compound	space group	system	theory	result
barium yttrium aluminum oxide Ba₂YAlO₅	P2₁/c	(001) facet, top layer O, then O and Ba, from the bulk band edges	hybrid DFT (HSE06)	ionization energy 6.22 eV
strontium palladium silicide SrPd₂Si₂	I4/mmm	(001) facet, top layer a half layer of Sr, then Si	DFT (r2SCAN)	work function φ 1.62 eV